{"formula": "amorphous HfO2 with 6.7 OH per nm²", "case": "reaction O-[C3H9Si]* + HfCp(OMe)3 → O-Hf(C5H5)(OMe)2* + [C3H9Si]OMe (HfCp(OMe)3 = (cyclopentadienyl)trimethoxohafnium) at a full inhibitor layer of (dimethylamino)trimethylsilane (bound by SiMe3(NMe2) + H* → SiC3H9* + C2H7N; 2.5 per nm²), 1.19 nm² cell", "xc": "ωB97M-V//r²SCAN+rVV10", "remark": "not checked against measurements; one patch of a glass that a learned potential made", "reaction energy from the separated reactants to the adsorbed products [eV]": -0.29}